Simulation summary

* layered hexagonal AlN co-doped with 12.5 cat% Mg and 12.5 cat% Zr, held flat, zero pressure, one Al36Mg6Zr6N48 SQS: r2SCAN+rVV10 CN_eff(N) 4.5, average bond length of N 1.985 Å
* NaCl-type Al0.75Sc0.25N with zinc substituting for 6.25% of the cations and charge-balancing vacancies at 2.08% of the nitrogen positions, zero pressure, one Al33Sc12Zn3N47 SQS: r2SCAN+rVV10 CN_eff(N) 5.7, average bond length of N 2.077 Å
* h-BN-like Al0.67Sc0.33N with 8.33% La substitution on the cation sublattice, layers constrained to be planar, zero pressure, one Al28Sc16La4N48 SQS: r2SCAN+rVV10 CN_eff(N) 4.2, average bond length of N 2.034 Å
* layered hexagonal AlN co-doped with 4.17 cat% Mg and 4.17 cat% Hf, held flat, zero pressure, one Al44Mg2Hf2N48 SQS: r2SCAN+rVV10 CN_eff(N) 4.6, average bond length of N 1.958 Å